compound	space group	case	experiment	functional	result
PtAl4Ge5	Pmma	-	-	r2SCAN meta-GGA	cell volume per atom 21 Å3/atom
Ti3Si	I-4	-	-	r2SCAN meta-GGA	E_form -0.5 eV per atom
Y₂Ni₂S₅	P3	-	-	r2SCAN+rVV10	net magnetic moment μ 0.0 μB per atom
Sc₈Fe₃Ru₄	Pm3̄m	u: 6.5, double counting: fixed, bands: r2scan, kelvin: 600	-	r2SCAN+DMFT at 600 K with U = 6.5 eV and a fixed double counting	spectral weight on magnetic ions normalised to the total at the poorer edge of the DMFT energy gap, assigned 0 if there is no gap or a broad band sets it 0.00 %
TiMoSi2	P4/mbm	-	-	r2SCAN meta-GGA	cell volume per atom 14 Å3/atom
BiPO₄	P31m	-	BiPO4 (monoclinic, P21/c): formation enthalpy -1173 kJ/mol, or -2.026 eV/atom	r2SCAN meta-GGA	E_form -1.8 eV per atom
Bi₂SO₅	P1̄	-	-	r2SCAN+rVV10	density ρ 7.96 g/cm^3; signed distance to the hull of all other phases (positive above) 7 meV/atom; cohesive energy 4.28 eV per atom
Li₄TaV₂Mo₅N₁₂	P321	-	-	DFT (PBEsol)	incompressibility 255 GPa
Au₂Si₃Bi	P1̄	-	-	r2SCAN meta-GGA	density ρ 8.85 g/cm^3; signed distance to the hull of all other phases (positive above) 58 meV/atom; cohesive energy 3.81 eV per atom; DOS(EF) 0.17 per eV per atom
GdAlO₂	P3̄	-	-	r2SCAN meta-GGA	density ρ 7.08 g/cm^3; signed distance to the hull of all other phases (positive above) 82 meV/atom; cohesive energy 6.34 eV per atom; DOS(EF) 0.07 per eV per atom
cubic perovskite BaVO₃	-	-	-	r2SCAN meta-GGA	E_form -3.0 eV per atom
CaMgMnN₂	P3̄m1	-	-	r2SCAN meta-GGA	cell volume per atom 13 Å3/atom
Cu₃InO₃	P6₃/mmc	-	-	r2SCAN meta-GGA	E_form -0.8 eV per atom
GaTi₂SbO₈(101) surface	P2₁/c	-	-	r2SCAN meta-GGA	surface energy σ 1.2 J m⁻²
Fe₂OsAl	F4̄3m	-	-	r2SCAN meta-GGA	density ρ 10.59 g/cm^3; cohesive energy 5.41 eV per atom; DOS(EF) 0.594 per eV per atom
YCoMnO5	Pbam	-	-	r2SCAN+U	computed bandgap 1.3 eV